First-principles data

Within r2SCAN+rVV10, the reaction O-Mg(C5H5)* + N2H4 → O-Mg(NHNH2)* + CpH (co-reactant's ligand exchange; following O-H* + MgCp2 → O-Mg(C5H5)* + CpH; the grafted Mg is bonded to one O and one OH of the surface) on α-cristobalite SiO2(101) with 4.9 single silanols per nm² (1.63 nm² cell) (remark: this method missed its lab check on barriers; a lower path may exist) is found to have an activation energy Ea measured from the adsorbed state of 1.15 eV and a transition state energy ETS referenced to the non-interacting reactants of -0.03 eV.